* otherwise clean Si(001)-2×1, with its top layer of Ge, reaction H* + H* → H2(g) (recombinative desorption) at the two atoms of one dimer (Ge-H and Ge-H), 2.36 nm² cell: transition-state theory on HSE06-D3(BJ)//r2SCAN+rVV10 (remark: r2SCAN+rVV10 missed its lab check on barriers; a higher saddle may lie on the way; other bonds change too; the surface rearranged as it relaxed) decadic logarithm of the kinetic constant for passing over the barrier, k in s⁻¹, at 400 °C -0.9, decadic logarithm of the kinetic constant for passing over the barrier, k in s⁻¹, at 600 °C 2.4, decadic logarithm of the kinetic constant for passing over the barrier, k in s⁻¹, at 800 °C 4.5, decadic logarithm of the kinetic constant for passing over the barrier, k in s⁻¹, at 1000 °C 6.0
* otherwise H-terminated Ge(001)-(2×1), reaction SnH4(g) → SnH3* + H* (dissociative adsorption) at the two atoms of one dimer (bare Ge and bare Ge), 2.56 nm² cell: transition-state theory on HSE06-D3(BJ)//r2SCAN+rVV10 (remark: r2SCAN+rVV10 missed its lab check on barriers) log10 k_ads→TS (k in s⁻¹) at 300 °C 10.1, log10 k_ads→TS (k in s⁻¹) at 400 °C 10.4, log10 k_ads→TS (k in s⁻¹) at 500 °C 10.7
* 2×1-reconstructed clean Si(001) surface at +3.0% biaxial in-plane strain, reaction Ga (adatom) + Si (top layer) → Ga (top layer) + Si (adatom) (an adatom's exchange into the top layer), 2.51 nm² cell: transition-state theory on r2SCAN+rVV10 (remark: not checked against measurements; a bare dimer is flat rather than buckled in some state; on this stretched face a flat dimer may be lower) decadic logarithm of the kinetic constant for passing over the barrier, k in s⁻¹, at 400 °C 1.5, decadic logarithm of the kinetic constant for passing over the barrier, k in s⁻¹, at 600 °C 4.0, decadic logarithm of the kinetic constant for passing over the barrier, k in s⁻¹, at 800 °C 5.6, decadic logarithm of the kinetic constant for passing over the barrier, k in s⁻¹, at 1000 °C 6.7
* anatase TiO₂(001) surface hydroxylated with 4.7 singly coordinated (terminal) OH per nm², reaction O-Ti(NMe2)3* + H2O → O-Ti(NMe2)2(OH)* + HNMe2 (co-reactant's ligand exchange; following O-H* + Ti(NMe2)4 → O-Ti(NMe2)3* + HNMe2; the grafted Ti is bonded to one O of the surface), 1.28 nm² cell: transition-state theory on HSE06-D3(BJ)//r2SCAN+rVV10 (remark: r2SCAN+rVV10 missed its lab check on barriers; a barrierless path may exist; a higher saddle may lie on the way; a lower path may exist) log10 k_ads→TS (k in s⁻¹) at 300 °C 5.5, log10 k_ads→TS (k in s⁻¹) at 400 °C 6.5
* Si₀.₇₅Ge₀.₂₅ (001) 2x1, clean, fully strained to Si, in-plane strain −1.0%, reaction GeH4(g) → GeH3* + H* (dissociative adsorption) at the two atoms of one dimer (bare Si and bare Si), 2.36 nm² cell: transition-state theory on r2SCAN+rVV10 (remark: this method missed its lab check on barriers; one random arrangement of the alloy) log10 k_ads→TS (k in s⁻¹) at 800 °C 10.6, log10 k_ads→TS (k in s⁻¹) at 1000 °C 10.8
* 2×1-reconstructed clean Si(001) surface at −1.5% biaxial in-plane strain, reaction Te (adatom) + Si (top layer) → Te (top layer) + Si (adatom) (an adatom's exchange into the top layer), 2.29 nm² cell: transition-state theory on HSE06-D3(BJ)//r2SCAN+rVV10 (remark: not checked against measurements) decadic logarithm of the kinetic constant for passing over the barrier, k in s⁻¹, at 400 °C -1.8, decadic logarithm of the kinetic constant for passing over the barrier, k in s⁻¹, at 600 °C 1.6, decadic logarithm of the kinetic constant for passing over the barrier, k in s⁻¹, at 800 °C 3.7, decadic logarithm of the kinetic constant for passing over the barrier, k in s⁻¹, at 1000 °C 5.2
* 2×1-reconstructed clean Si(001) surface at +1.5% biaxial in-plane strain, reaction Si2H6(g) → Si2H5* + H* (dissociative adsorption) at the two atoms of one dimer (bare Si and bare Si), 2.44 nm² cell: transition-state theory on HSE06-D3(BJ)//r2SCAN+rVV10 (remark: r2SCAN+rVV10 missed its lab check on barriers) log10 k_ads→TS (k in s⁻¹) at 1000 °C 10.9
* β-Si₃N₄(0001) with 6.0 surface NH₂ and 6.0 surface NH species per square nanometre, reaction N-Hf(NMe2)3* + NH3 + NH3 → N-Hf(NH2)(NMe2)2* + HNMe2 + NH3 (co-reactant's ligand exchange; following N-H* + Hf(NMe2)4 → N-Hf(NMe2)3* + HNMe2; the grafted Hf is bonded to one NH and one NH2 of the surface), 1.50 nm² cell: transition-state theory on HSE06-D3(BJ)//r2SCAN+rVV10 (remark: r2SCAN+rVV10 missed its lab check on barriers; the products lie above the transition state) log10 k_ads→TS (k in s⁻¹) at 100 °C -1.1, log10 k_ads→TS (k in s⁻¹) at 200 °C 1.6, log10 k_ads→TS (k in s⁻¹) at 300 °C 3.3, log10 k_ads→TS (k in s⁻¹) at 400 °C 4.5
* W(110) with 8.0×10¹⁴ F/cm² on its terrace, etch step *WOF + *F → WOF2(g) (the W is an adatom, and takes F from the terrace), 1.13 nm² cell: transition-state theory on r2SCAN+rVV10 (remark: not checked against measurements; a higher saddle may lie on the way; other bonds change too; the products lie above the transition state; the saddle may be that of another motion) decimal logarithm of the rate constant for surmounting the barrier (s⁻¹) at T = 25 °C -1.6, decimal logarithm of the rate constant for surmounting the barrier (s⁻¹) at T = 250 °C 4.5, decimal logarithm of the rate constant for surmounting the barrier (s⁻¹) at T = 600 °C 7.8
* hydroxylated monoclinic HfO₂(001) with 7.6×10¹⁴ cm⁻² bridging OH groups, reaction O-H* + (O)2Hf(NMe2)2* → (O)3Hf(NMe2)* + HNMe2 (later ligand exchange; following O-H* + Hf(NMe2)4 → O-Hf(NMe2)3* + HNMe2 and then O-H* + O-Hf(NMe2)3* → (O)2Hf(NMe2)2* + HNMe2; the grafted Hf is bonded to three O of the surface), 1.06 nm² cell: transition-state theory on r2SCAN+rVV10 (remark: this method missed its lab check on barriers; may be largely strain) decadic logarithm of the kinetic constant for passing over the barrier, k in s⁻¹, at 100 °C 4.3, decadic logarithm of the kinetic constant for passing over the barrier, k in s⁻¹, at 200 °C 6.3, decadic logarithm of the kinetic constant for passing over the barrier, k in s⁻¹, at 300 °C 7.6, decadic logarithm of the kinetic constant for passing over the barrier, k in s⁻¹, at 400 °C 8.5
* α-cristobalite SiO₂(101) terminated by 4.9 non-geminal single silanol groups per nm², reaction O-SiH3* + H2O2 → O-SiH2(OOH)* + H2 (co-reactant's ligand exchange; following O-H* + SiH3(NiPr2) → O-SiH3* + HNiPr2; the grafted Si is bonded to one O of the surface), 1.63 nm² cell: transition-state theory on RPBE//r2SCAN+rVV10 (remark: r2SCAN+rVV10 missed its lab check on barriers; a lower path may exist) log10 k_ads→TS (k in s⁻¹) at 300 °C -0.7, log10 k_ads→TS (k in s⁻¹) at 400 °C 1.0
* 2×1-reconstructed clean Si(001) surface at −1.5% biaxial in-plane strain, reaction Al (second layer) + Si (top layer) → Al (top layer) + Si (second layer) (direct exchange between the top two layers; the two bonded atoms swap places directly, with no adatom or vacancy to help), 2.29 nm² cell: transition-state theory on HSE06-D3(BJ)//r2SCAN+rVV10 (remark: not checked against measurements; its electronic state is in doubt; the reference surface relaxed to a lower form) decadic logarithm of the kinetic constant for passing over the barrier, k in s⁻¹, at 400 °C 2.9, decadic logarithm of the kinetic constant for passing over the barrier, k in s⁻¹, at 600 °C 5.4, decadic logarithm of the kinetic constant for passing over the barrier, k in s⁻¹, at 800 °C 7.0, decadic logarithm of the kinetic constant for passing over the barrier, k in s⁻¹, at 1000 °C 8.0